DFT results

| compound | symmetry | functional | result |
|---|---|---|---|
| orthorhombic ordered Ta₂.₅Nb₀.₅CN₂ | Amm2 | HSEsol | density of states within about 0.4 eV of the Fermi level 0.178 states/eV per atom |
| cubic antiperovskite CFe₃Zn | - | TM | density of states within about 0.4 eV of the Fermi level 0.888 states/eV per atom; spin polarisation near the Fermi level -41.37 %; largest spin moment on one atom 1.507 μB |